Computed values

crystal; system; method; remark; energy of formation for net charge -1 with the electron chemical potential at the VBM [eV]
CdI2-type HfS2; Ba_Hf, optimal growth conditions for doping, Ba at -5.23 eV and Hf at -5.1 eV on a chemical-potential scale where the pure elements are 0; r2SCAN+rVV10 with HSE06 band edges; "not converged with the cell's size; a lower state may be missing; not checked against measurements"; 4.63